Computed values

rev-vdW-DF2 predicts that an ordered monolayer of the phosphonic acid C6H6F9O3P (R-PO(OH)2 → RPO3H* + H*, R = 1H,1H,2H,2H-perfluorohexyl, H* on a surface anion) on (-111) face of bare monoclinic ZrO₂ (grafting density 2.25 molecules/nm², 1 per simulation cell) (remark: this kind of calculation missed its lab check; such tilts were far too large; protons moved, so the layer isn't quite the equation's product) has a θ_tilt of the chains (vs surface normal) of 62 °.